Simulation summary

- polar Pca2₁ ZrO2 containing Y on 12.5% of cation sites together with compensating O-site vacancies on 3.12% of O sites, single-domain (001) epitaxial film at -2% in-plane biaxial strain, single Zr28Y4O62 SQS, 1 ∥ long axis, 3 ∥ polarization defined relative to the fluorite phase: r2SCAN+rVV10 (remark: a more distorted form of the stress-free polar phase is lower; linear only in small strains) frozen-ion elastic constant C33 444 GPa
- polar orthorhombic (Pca21) Hf0.5Zr0.5O2 with Sc on 9.38% of the cation sites and V on 9.38% of the cation sites, unstressed, one Hf13Zr13Sc3V3O64 special quasi-random structure, single-domain, long axis labelled 1, positive 3 along the polarization relative to the fluorite parent phase: r2SCAN+rVV10 frozen-ion elastic constant C33 437 GPa